gaseous SiS, name: silicon monosulfide
functional: binary-encounter-Bethe (BEB) theory on G0W0 levels//ωB97X-D3(BJ)
remark: not checked against measurements
total electron-impact ionization cross section at 100 eV: 6.85 Å²
total electron-impact ionization cross section at 200 eV: 4.94 Å²
total electron-impact ionization cross section at 500 eV: 2.69 Å²
total electron-impact ionization cross section at 1000 eV: 1.58 Å²

a-InGaZnO₄, Ga atom (bonded to 4 O; 3.99 Å from the defect) at an O vacancy with one H 2.3 Å away (charge +1; as H on metal; the missing O was bonded to 1 In, 1 Ga and 2 Zn; the metals nearest to the vacant site are Ga at 2.0 Å, Zn at 2.2 Å, Zn at 2.4 Å, In at 3.0 Å and Ga at 3.1 Å)
functional: HSE06 on r2SCAN geometries
remark: such values missed their lab check; a learned potential made the glass
⁷¹Ga quadrupolar coupling constant C_Q: -15.3 MHz

the aqueous cleavage of the Hf-N bond of HfF3-NH2 (a cluster model of the oxidised surface of a nitride of Hf) by HF, 3 further explicit waters, etchant at 1 mol/L, a path on which the metal first binds the new group
functional: LC-ωPBE-D3(BJ)/SMD//B3LYP-D4
remark: this method missed its lab check; the change with temperature is unreliable; the metal has fewer neighbors than in many solids, so may react far more easily than its film; the metal may hold too few waters; ωB97M-V's barriers on metals are below measured ones
per-bond log10 TST rate (rate in s⁻¹) for 1 M etchant at T = 80 °C: 5.1

monoclinic hafnium(IV) oxide in P2₁/c, Sc-on-Hf substitution adjacent to an Y-on-Hf substitution, charge -1, spin 1/2, about C1 symmetry, nucleus: O with 2 Hf at 2.03 to 2.12 Å and 1 Sc at 2.06 Å, 2.8 Å from the atom with the most spin
functional: DD-PBE0 on HSE06 geometries
remark: this charge is never the stable one
isotropic part of the ¹⁷O hyperfine tensor: -7.50 MHz
axial component of the ¹⁷O hyperfine tensor, (A∥ − A_iso)/2: -8.25 MHz
¹⁷O quadrupolar coupling constant CQ: -0.97 MHz
local spin population from Voronoi analysis: 0.048 electrons

near-interface H interstitial in HfSiO₄/Si(001), 0.2 Å into the amorphous HfSiO4 from interface 1, the upper (001) face of Si against HfSiO4, bonded to 1 Hf + 1 Si at charge +1, bonded to 1 Si at charge -1
functional: DFT-HSE06
remark: one site in one model
net spin moment of the cell at charge +1: 0.00 Bohr magnetons
d(H–Si), shortest bond of the H atom, q = +1: 1.510 Å
atomic charge of H in the intrinsic atomic orbital basis, charge state +1: -0.16 e

ZnF2(110), top Zn atom (originally bonded to 5 F) carrying 1 NMe3, 1.65 nm² cell
functional: r2SCAN+rVV10
Bader charge of the Zn atom: 1.46 e
overall QTAIM (Bader) charge of the ligands: 0.19 e
Δz of the Zn atom (positive outward): 0.35 Å
shortest bond distance from the Zn atom to the surface: 2.06 Å
number of bonds still linking the Zn atom to the surface: 5

amorphous InGaZnO_x (In/Ga/Zn molar ratio 2/1/3), O atom (bonded to 1 Ga and 3 Zn; 3.45 Å from the defect) at interstitial H (charge -1; as a hydroxyl; nearest metals Zn at 2.5 Å, Ga at 2.7 Å, Zn at 2.7 Å, In at 2.9 Å and In at 2.9 Å)
functional: HSE06 on r2SCAN geometries
remark: such values missed their lab check; a learned potential made the glass; it may ionize in a larger cell; metals trap two of the electrons, and in HSE06 such forms are almost never as stable as charge +1; includes a lasting rearrangement of the glass
¹⁷O quadrupole coupling constant (C_Q): -2.77 MHz

Pca2₁ Hf₀.₅Zr₀.₅O₂ with 12.5% Ti on the cation sites, Hf₁₄Zr₁₄Ti₄O₆₄ SQS (one configuration), (111) film strained biaxially by +2%, collective polarization reversal, anions crossing the cation planes, Pbcm-mediated
functional: r2SCAN+rVV10
volume per cation site (TS): 33.13 Å3
calculated Eg (at the transition state): 3.34 eV